First-principles data

compound	case	method	remark	result
α-cristobalite SiO₂(101) terminated by 4.9 non-geminal single silanol groups per nm²	reaction O-SiMe2(NMe2)* + H → O-SiMe2* + HNMe2 (ligand's removal by a hydrogen atom; following O-H* + SiMe2(NMe2)2 → O-SiMe2(NMe2)* + HNMe2; the grafted Si is bonded to one O of the surface), 1.63 nm² supercell	rev-vdW-DF2//r²SCAN+rVV10	not checked against measurements; the saddle covers only part of the step	activation barrier (from the adsorbed state) 0.02 eV; transition-state energy (relative to the separated reactants) -0.07 eV; reverse barrier (from the adsorbed products) 0.06 eV; overall barrier (largest rise from any state to a later one, desorption included) 0.34 eV
F-Si(100) surface (2×1, 1 F on each dimer atom)	etch step F2(g) → F (on a further Si and a further Si) + F (on the site's neighbour Si), with the surface's Si-Si parted (the first reaction of F2 near the C-Si back bond of (*Si)2(*SiF)CF; C in place of the reacting Si atom), cell area 1.18 nm²	HSE06-D3(BJ)//r²SCAN+rVV10	r2SCAN+rVV10 missed its lab check on barriers; another bond may react more easily	activation barrier (from the adsorbed state) 0.12 eV; transition-state energy (relative to the separated reactants) 0.15 eV; reverse barrier 5.97 eV; overall barrier (largest rise from any state to a later one) 0.15 eV
β-Si₃N₄(0001) surface with 6.0 NH₂ groups and 6.0 NH groups per nm²	etch step (*N)2(*NH)SiH + HF(g) → (*N)2SiHF···*NH2 (HF adding across the Si-N back bond (to *NH)), cell area 1.50 nm²	HSE06-D3(BJ)//r²SCAN+rVV10	r2SCAN+rVV10 missed its lab check on barriers; a higher saddle may lie on the way	activation barrier (from the adsorbed state) 1.20 eV; transition-state energy (relative to the separated reactants) 0.49 eV; reverse barrier 0.39 eV
Cu₂O(100) with 5.6 bridging OH per 100 Å² (model for the native oxide on copper)	reaction O-H* + MoOF4 → O-MoF4(OH)*, surface cell area 1.43 nm²	r²SCAN+rVV10	this method missed its lab check on barriers; an electron probably moves on adsorption	activation barrier (from the adsorbed state) 1.16 eV